Q: What does DFT-LDA give for ordered Sr0.5Ca0.5SnO3 (Imm2, orthorhombic)?
A: The energy of formation is -2.64 eV per atom.

Q: What does PET-OMat-S (machine-learned potential) give for CoGe2Ni3Si2 (P4mm, tetragonal)?
A: The energy of formation is -0.29 eV per atom.

Task: estimate the MS2 result for Mg3Pt3As4 (P-43m) (remark: doubtful: it includes the strain energy of another functional's geometry).
Answer: energy of formation -0.29 eV per atom

Task: estimate the DFT (PBEsol) result for 6H-carborundum (relaxed from P63mc).
Answer: energy of formation -0.27 eV per atom
Experiment gives SiC (P63mc) a formation enthalpy of -65.2 kJ/mol (6H, 298 K).

Q: What does PET-OMat-S (machine-learned potential) give for Fe3Co2Ni (P-3m1)?
A: The energy of formation is -0.01 eV per atom.

Q: What does DFT-LDA give for Cl5Tl3Zn (I4/mcm, tetragonal) (remark: doubtful: it includes the strain energy of another functional's geometry)?
A: The energy of formation is -1.26 eV per atom.

Q: What does DFT (PBE) give for ZrSi7C4Ge4 (P3m1) (remark: doubtful: it includes the strain energy of another functional's geometry)?
A: The energy of formation is 0.25 eV per atom.

Task: estimate the PET-OMat-S (machine-learned potential) result for CoGePtSi (Pm, monoclinic).
Answer: energy of formation -0.46 eV per atom

Task: estimate the DFT (PBEsol) result for CuIO3 (P63, hexagonal) (remark: doubtful).
Answer: energy of formation -0.41 eV per atom

Task: estimate the SevenNet-l3i5 (machine-learned potential) result for LaFeTe3 (Pm-3m).
Answer: energy of formation -0.52 eV per atom

Q: What does AM05 give for ScNiZn (Cmcm) (remark: doubtful: it includes the strain energy of another functional's geometry)?
A: The energy of formation is -0.48 eV per atom.

Q: What does revPBE+D3 give for O2SnZn (P4mm, tetragonal)?
A: The energy of formation is -1.08 eV per atom.